Within DFT (PBEsol), InGa5TlSb7 (R3m) is found to have a lowest optical phonon frequency at Γ (imaginary shown as negative) of 19.16 cm⁻¹. CrB-type YGe (Cmcm) was studied in vdW-DF3-opt1, where its lowest optical phonon frequency at Γ (imaginary shown as negative) equals 108.3 cm⁻¹. cubic Ag1 Ru1 Sn1 Zn1 (F-43m, cubic) was studied in DFT (r2SCAN) (remark: doubtful: differences from other cells or methods may come from unequal k-meshes, smearings or other settings), where its lowest optical phonon frequency at Γ (imaginary shown as negative) equals 108.8 cm⁻¹. Within Stillinger-Weber (force field), CdZn4S4Se (R3m) is found to have a lowest optical phonon frequency at Γ (imaginary shown as negative) of 46.14 cm⁻¹. CoNi2Ga (P4/mmm) was studied in DFT (r2SCAN), where its lowest optical phonon frequency at Γ (imaginary shown as negative) equals 173.7 cm⁻¹. Within DFT (r2SCAN), Mg3CdTe4 (P-43m) (at 4 GPa) is found to have a lowest optical phonon frequency at Γ (imaginary shown as negative) of 33.22 cm⁻¹, a mean phonon thermal conductivity κph at a temperature of 300 K of 3.617 W/mK and an average lattice thermal conductivity of the isotopically pure crystal at 300 K of 3.676 W/mK. Within DFT (PBEsol), marcasite-type NiSe2 (Pnnm, orthorhombic) is found to have a lowest optical phonon frequency at Γ (imaginary shown as negative) of 77.28 cm⁻¹. orthorhombic F7 Li1 Lu1 Y1 (Amm2, orthorhombic) was studied in DFT (PBEsol), where its lowest optical phonon frequency at Γ (imaginary shown as negative) equals -256.2 cm⁻¹, its ⟨ε∞⟩ equals 2.096 and its long-wavelength refractive index n∞ averaged over polarisation directions equals 1.448. Within DFT (PBEsol), orthorhombic Sb1 Te1 Zn1 (Pmn21, orthorhombic) is found to have a lowest optical phonon frequency at Γ (imaginary shown as negative) of 31.73 cm⁻¹. Within HSEsol+SOC, hexagonal Ba1 Br1 H1 O1 (P63mc, hexagonal) (cell parameters taken from SrHOBr) is found to have a lowest optical phonon frequency at Γ (imaginary shown as negative) of 35.53 cm⁻¹. HfPt2 (I4/mmm) was studied in PET-OMat-S (machine-learned potential), where its lowest optical phonon frequency at Γ (imaginary shown as negative) equals 86.73 cm⁻¹. Within MACE-MPA-0 (machine-learned potential), monoclinic Ag1 Li1 O4 Th1 Tl2 (Cm, monoclinic) is found to have a lowest optical phonon frequency at Γ (imaginary shown as negative) of 34.11 cm⁻¹. Within DFT (PBEsol), cubic Gd3 O1 Sc1 (Pm-3m, cubic) (remark: not the ground state) is found to have a lowest optical phonon frequency at Γ (imaginary shown as negative) of 98.90 cm⁻¹. Within DFT (PBEsol), monoclinic In2 Sn1 (C2/m, monoclinic) is found to have a lowest optical phonon frequency at Γ (imaginary shown as negative) of 45.26 cm⁻¹. orthorhombic As2 B3 In1 Sb2 (Amm2, orthorhombic) was studied in hybrid DFT (HSE06), where its lowest optical phonon frequency at Γ (imaginary shown as negative) equals -29.57 cm⁻¹. Within EAM (force field), cubic Al1 Cu1 Pt1 Ta1 (F-43m, cubic) is found to have a lowest optical phonon frequency at Γ (imaginary shown as negative) of 111.1 cm⁻¹. HfTaPd10 (C2/m) was studied in DFT (r2SCAN), where its lowest optical phonon frequency at Γ (imaginary shown as negative) equals 70.87 cm⁻¹. Within DFT (LDA), tetragonal Al1 Cu1 Hg2 Se4 (I-4, tetragonal) is found to have a lowest optical phonon frequency at Γ (imaginary shown as negative) of 32.05 cm⁻¹. monoclinic As1 Cl1 Hg3 I2 (Pm, monoclinic) was studied in PET-MAD-S 1.6 (machine-learned potential), where its lowest optical phonon frequency at Γ (imaginary shown as negative) equals 20.49 cm⁻¹. trigonal Cd1 S2 Te1 Zn2 (P3m1, trigonal) was studied in Stillinger-Weber (force field), where its lowest optical phonon frequency at Γ (imaginary shown as negative) equals 66.64 cm⁻¹. Within hybrid DFT (HSE06), Rb2GaScO4 (P2/m) is found to have a lowest optical phonon frequency at Γ (imaginary shown as negative) of 76.24 cm⁻¹. monoclinic I1 Mg1 Sb1 Se2 (C2/m, monoclinic) (under uniaxial strain of +0.8% in the [100] direction) was studied in DFT (r2SCAN), where its lowest optical phonon frequency at Γ (imaginary shown as negative) equals 38.30 cm⁻¹, its ⟨ε∞⟩ equals 7.687 and its long-wavelength refractive index n∞ averaged over polarisation directions equals 2.772. cubic Al1 Ca3 O1 (Pm-3m, cubic) (+1% [110] uniaxial strain, lateral dimensions fixed) was studied in SOGGA, where its lowest optical phonon frequency at Γ (imaginary shown as negative) equals 147.3 cm⁻¹. ScSn3C3N (Pm) was studied in DFT (PBEsol), where its lowest optical phonon frequency at Γ (imaginary shown as negative) equals 91.42 cm⁻¹, its ⟨ε∞⟩ equals 9.116 and its long-wavelength refractive index n∞ averaged over polarisation directions equals 3.019.